Compound & System & Theory & Remark & Result \\
\hline
α-gallium sesquioxide & tantalum replacing gallium, [defect] = 1×10²⁰ cm⁻³, q = +2, ignoring scattering from mobile carriers & r2SCAN + T-matrix and Boltzmann transport & this method missed its lab check on dopants that give free carriers; the defect's scattering is probably a little low & avg. phonon-defect scattering rate (ΔIFC only, f = 1.5 THz) 1.2 ns⁻¹; avg. phonon-defect scattering rate (ΔIFC only, f = 2 THz) 5.0 ns⁻¹; avg. phonon-defect scattering rate (ΔIFC only, f = 3 THz) 54 ns⁻¹; avg. phonon-defect scattering rate (ΔIFC only, f = 4 THz) 89 ns⁻¹; avg. phonon-defect scattering rate (ΔIFC only, f = 6 THz) 66 ns⁻¹; avg. phonon-defect scattering rate (ΔIFC only, f = 8 THz) 130 ns⁻¹ \\
bare Cu(111) surface & reaction Hf(OtBu)4 → Hf(OtBu)3* + OtBu* (Hf(OtBu)4 = tetrakis(tert-butoxo)hafnium) at a full inhibitor layer of ethanol (bound by EtOH → C2H5O* + ½ H2; 4.7 per nm²), 1.48 nm² supercell & optB88-vdW//r2SCAN+rVV10 & not checked against measurements; the inhibitors move aside, over an unknown barrier & ΔETS (vs. separated reactants) 2.06 eV; activation energy from the adsorbed state 3.30 eV; TS energy on the inhibited surface relative to that on the uninhibited surface, each at its best site 2.82 eV; energy change of reaction from isolated reactants to adsorbed products 1.92 eV \\
reaction of HF with GeH₂(OH)(SiH₃) in water to give GeH₂F(OH) and SiH₄ & undissociated species, c = 1 mol/L, pure H2O as implicit solvent only & DLPNO-CCSD(T)/CBS//B3LYP-D4 plus ωB97M-V/SMD solvation & checked against only a few measurements; the continuum hydrates HF too weakly & change in Gibbs energy on reaction at 25 °C -58.4 kJ mol⁻¹ \\
the gas-phase dissociation Co(CO)2(NO)(NH3) → Co(CO)2(NH3) + NO & - & ωB97M-V//ωB97X-D3(BJ) & not checked against measurements; spin-contaminated & BDE(0 K) 1.78 eV \\
gaseous WF3⁻ & triplet, anion of: tungsten trifluoride & ωB97X-D3(BJ) & - & W(center)–F(ligand) distance 1.907 Å; angle F-W-F 120 degrees \\
an isolated pair of neutral Sr and W atoms & lowest electronic state found, head-on collision, by centre-of-mass energy & scalar-relativistic MP2 & not checked against measurements & distance of closest approach at 300 eV 0.939 Å; distance of closest approach at 1000 eV 0.695 Å \\
amorphous Al₂O₃ surface with an OH density of 7.2 nm⁻² & reaction Hthd → thd* + H* (by O-H scission; Hthd = 2,2,6,6-tetramethyl-3,5-heptanedione (enol)), supercell area 2.22 nm², p_gas = 10 Pa & transition-state theory on ωB97M-V//r2SCAN+rVV10 & r2SCAN+rVV10 missed its lab check on sticking probabilities; one patch of a glass that a learned potential made; the product can fall back, so it assumes a further step that takes 1 s; the slab has a lower form; with estimated vibrations & log10 of the net turnover frequency in s⁻¹ at 150 °C, neglecting competing reactions -12.0; log10 of the net turnover frequency in s⁻¹ at 250 °C, neglecting competing reactions -10.6; log10 of the net turnover frequency in s⁻¹ at 350 °C, neglecting competing reactions -11.3; log10 of the net turnover frequency in s⁻¹ at 450 °C, neglecting competing reactions -11.9 \\
adlayer of AlF on the Al termination of Al₃Ti(110) & surface cell area 1.4 nm² & optB88-vdW//rev-vdW-DF2 & not checked against measurements & integral adsorption energy per adsorbate at 0.7 nm⁻² (negative if bound) -1.77 eV; integral adsorption energy per adsorbate at 2.1 nm⁻² (negative if bound) -1.82 eV; integral adsorption energy per adsorbate at 6.4 nm⁻² (negative if bound) -1.87 eV; integral adsorption energy per adsorbate at 8.6 nm⁻² (negative if bound) -1.86 eV \\
amorphous InGaZnO4 & O atom (bonded to 2 In and 1 Ga; 3.93 Å from the defect) at interstitial H (charge +1; as a hydroxyl; nearest metals Zn at 2.3 Å, Zn at 2.3 Å, Zn at 2.5 Å, In at 2.6 Å and Ga at 2.9 Å) & LAK on r2SCAN geometries & such values missed their lab check; a learned potential made the glass & ¹⁷O NMR quadrupolar coupling parameter C_Q 3.33 MHz \\
the reaction CH3CH(CH3)NCH* → CH3C(CH3)NCH* + H* on Ni/Si-terminated NiSi(111) & - & harmonic transition-state theory on RPBE//rev-vdW-DF2 & - & lg(k_fwd/s⁻¹) at 200 °C 1.0; lg(k_fwd/s⁻¹) at 300 °C 3.0; lg(k_fwd/s⁻¹) at 400 °C 4.4; log10 of the reverse rate coefficient in s⁻¹ per surface site at 300 °C, for unit coverages of the reacting species 0.5 \\
face-centered cubic Rh(110) coated with a thin melt-quenched Al₂O₃ film & surface cell of 123 Å², layer of 49 atoms/nm², ensemble average over 2 samples & LAK + Boltzmann transport & the same calculation in r2SCAN missed its lab check; a learned potential made the layer & 1 - p (0 for a specular surface) 0.756; excess resistivity × film thickness per surface, thick-film limit, mean over current directions 4.49 μΩ cm nm; (ρ − ρ_bulk)·d per surface of a thick film, current parallel to [11̄0] 3.52 μΩ cm nm; (ρ − ρ_bulk)·d per surface of a thick film, current parallel to [001] 5.47 μΩ cm nm \\
heavily B-doped Si₃Ge (P-4m2) with 6.25% substitution on the Ge sublattice (7.5×10²⁰ cm⁻³) & ordered alloy, periodically repeated neutral dopants, lattice constants fixed at the undoped r2SCAN values, no SOC & LAK on r2SCAN geometries & the same calculation in HSE06 missed its lab check & hole optical mass from rigid-band filling of the pure host to the same carrier concentration 0.359 mₑ; unscreened plasma frequency ħω_p (rigid-band model of the undoped host, same hole density) 1.70 eV \\